When Mg₂Hg₄Se₅S (Cm) is calculated with HSE06 hybrid DFT, the d_min(Se–first shell) is 2.572 Å and the longest Se bond length in the first coordination shell is 2.681 Å.